Computed values

## rutile germanium(IV) oxide [P42/mnm], silver replacing germanium (Ag_Ge), charge 0, spin 1/2, about D2h symmetry, nucleus: Ge with 6 O at 1.86 to 1.92 Å, 2.92 Å from the atom with the most spin, mean of 2 alike
HSE06 results
e²qQ/h of ⁷³Ge: -21.9 MHz
asymmetry parameter of the electric-field-gradient (EFG) tensor: 0.80
Voronoi spin population of the atom: 0.000 electrons
s-orbital spin population in the atom's PAW sphere: -0.001 electrons
N_p↑ − N_p↓ in the atom's PAW sphere: -0.001 electrons
d-projected spin magnetization within the atom's PAW sphere: 0.001 electrons